DFT results

Crystal  Symmetry  Case  Method  Remark  Result
Si0.5Ge0.5(100)-(2×1), with one Cl on each dimer atom  -  etch step (*Si)2SiCl2 + Cl2(g) → (*Si)SiCl3 + *SiCl (Cl2 breaking the Si-Si back bond; once the site has reacted with 1 Cl2), at the Si that starts bonded to Cl at 2.04, Cl at 2.06, Si at 2.33 and Si at 2.33 Å, whose 2.33 Å bond breaks, 1.22 nm² cell  r2SCAN+rVV10  includes the strain of a crowded layer; one random arrangement of the alloy; so low a frequency is only rough  lower limit on the imaginary-mode frequency νi at the saddle point 100 cm-1
amorphous InGaZnO_x (In/Ga/Zn molar ratio 2/3/1)  -  O atom (neighbours Ga at 1.81 Å (which has 4 O), Ga at 1.85 Å (3 O), In at 2.24 Å (6 O); 3.26 Å from the defect) at an O vacancy (charge 0; the missing O was bonded to 1 In and 2 Ga; nearest metals Ga at 1.7 Å, Ga at 1.8 Å, In at 2.6 Å, In at 3.2 Å and Zn at 3.5 Å)  r2SCAN with a full core hole  such values missed their lab check; a learned potential made the glass  O K-edge onset energy relative to that of the same atom in the defect-free cell -0.30 eV; O K-edge absorption centroid shift relative to the same atom without the defect 0.33 eV
a-GaZnO (Ga:Zn = 5:1)  -  Ga atom (bonded to 5 O at 1.89 to 1.99 Å), pristine structure from quench run 4  r2SCAN with semicore states  such values missed their lab check; a learned potential made the glass  C_Q (e²qQ/h) of ⁷¹Ga 9.3 MHz
a-GaZnO (Ga:Zn = 1:5)  -  O atom (neighbours Zn at 1.84 Å (which has 4 O), Zn at 1.92 Å (4 O), Zn at 1.92 Å (4 O)), pristine, quenched model 4, 1 eV broadening, energies calibrated against the measured ZnO peak  r2SCAN with half a core hole  not checked against measurements; a learned potential made the glass  O K-edge XAS peak cross-section (1st of 5 peaks) 0.85 Mb; O K-edge XAS peak cross-section (peak 2 of 5) 0.99 Mb; O K-edge absorption cross section at the 3rd of 5 peaks 1.01 Mb; O K-edge absorption cross section at the 4th of 5 peaks 0.63 Mb; O K-edge absorption cross section at the 5th of 5 peaks 0.50 Mb
the aqueous cleavage of the Si-Si bond of SiH(SiH3)F-SiH3 (a cluster model of silicon) by NH2O⁻  -  3 further explicit waters, etchant at 1 mol/L, associative path  ωB97M-V/SMD//B3LYP-D4  this method missed its lab check; no saddle was found, so a constrained structure stands in for it  Gibbs free energy change at 25 °C from the separated reactants to transition state 1 (Si-O bond-forming step) 28.3 kJ/mol; Gibbs free energy of TS2 (Si–Si bond cleavage) relative to the separated reactants at 25 °C 5.2 kJ/mol
CH3C(CH2)CH3* → CH3C(CH)CH3* + H* on the Mo/Si-terminated (110) surface of tetragonal MoSi2  -  -  optB88-vdW//rev-vdW-DF2  not checked against measurements  ΔrE for separately adsorbed species 0.18 eV
Al2O3/Ge(001) interface  -  O atom (bonded to 2 Al at 1.82 to 1.88 Å and 1 Ge at 1.86 Å; 2.0 Å from the defect's centre; 1.7 Å into the amorphous Al2O3 from the interface) at a Ge dangling bond (backed by three Ge) with added F (charge 0; 0.1 Å into the amorphous Al2O3 from the interface) in a stack  r2SCAN ΔSCF on HSE06 geometries  atoms' shifts narrowly missed their lab check; one small model of the interface; includes a wider rearrangement of the stack  ΔBE(O 1s) vs. the interior mean of defect-free amorphous Al2O3 -0.19 eV
SiH2Cl2 adsorbed on the bare (111) surface of Ge in a (2×2) adatom plus rest-atom reconstruction  -  not dissociated, surface concentration 0.60E14 cm-2  rev-vdW-DF2//r2SCAN+rVV10  the same calculation in r2SCAN+rVV10 missed its lab check; at best metastable, as a reacted form is lower in r2SCAN+rVV10  adsorption energy, defined as E(adsorbate/surface) − E(surface) − E(free adsorbate) -0.37 eV
MgO  -  vanadium-for-magnesium substitution, net magnetization 2 μB (q = +1), 3 μB (q = 0)  hybrid DFT (HSE06)  such barriers missed their lab check, and real ones can be far lower  classical barrier to electron trapping by the defect in charge state +1, from configuration-coordinate curves 0.46 eV; non-radiative electron-capture barrier by Marcus theory, starting from charge state +1 0.47 eV; classical barrier to hole trapping by the defect in charge state 0, from configuration-coordinate curves 1.27 eV; activation barrier for capture of a hole at charge 0, Marcus model 1.15 eV
monoclinic ZrO2(010) between TiN(001) electrodes with 5.5 more O per nm²  -  N atom (bonded to 5 Ti at 2.05 to 2.12 Å; 2.2 Å from the defect's centre; 4.3 Å into the electrode from the electrode's other outer plane) at a Ti vacancy (4.3 Å into the electrode from the electrode's outer plane) in a stack  LAK ΔSCF on r2SCAN geometries  atoms' shifts narrowly missed their lab check; one small model of the interface  Fermi-level-referenced N 1s binding energy (calibrated with one measured line) 396.52 eV; N 1s binding energy shift with respect to the average peak position within the electrode without the defect -0.60 eV
amorphous In-Ga oxide (In:Ga = 3:1)  -  O atom (bonded to 1 In and 2 Ga; 2.88 Å from the defect) at an O vacancy holding two H (charge 0; as two H on metals; the missing O was bonded to 2 In and 2 Ga; nearest metals Ga at 1.8 Å, In at 2.3 Å, Ga at 2.5 Å, In at 2.6 Å and Ga at 3.5 Å)  DFT (r2SCAN)  such values missed their lab check; a learned potential made the glass  C_Q (e²qQ/h) of ¹⁷O 3.67 MHz; electric-field-gradient (EFG) asymmetry η 0.32
an adatom of F on free-standing monolayer GeSe (puckered)  -  -  r2SCAN+rVV10  -  favoured charge state q for EF in the middle of the gap -1 e
a regular As-As bond with added 2 F near the interface of Al2O3 on As-terminated In0.5Ga0.5As(001)  -  1.2 Å into the In0.5Ga0.5As from interface 2, the lower As-terminated (001) face of In0.5Ga0.5As against Al2O3  hybrid DFT (HSE06)  one site in one model; the passivant doesn't stay bonded at the defect; this method missed its lab check  isotropic As-75 hyperfine coupling constant of the atom with the largest spin density, charge state -1 47.9 MHz
W_i in amorphous HfO2  -  q = +4, EF = Eg/2 above the VBM, average of the lowest-energy sites of all cells  DD-PBE0 on r2SCAN geometries  not checked against measurements; a learned potential made the glass; an electronic state is unsure  solution energy referenced to the isolated W atom -6.85 eV
AlTi2N  P6_3/mmc, no. 194  V_Al–B complex, B coordinated by 6 Al and 6 Ti, vacancy formation energy included, B from B2H6 releasing H2, removed Al referenced to elemental Al  PBEsol on rescaled r2SCAN geometries  not checked against measurements  solution energy without ZPE correction 2.28 eV; energy of dissolution (r2SCAN ZPVE included) 1.88 eV
interstitial hydrogen in amorphous tin zinc oxide (Sn:Zn = 1:2)  -  averaged over O sites with O–Zn coordination number 4  DFT (r2SCAN)  a learned potential made the glass; not checked against measurements  energy referenced to the average over O sites, charge +1 -0.18 eV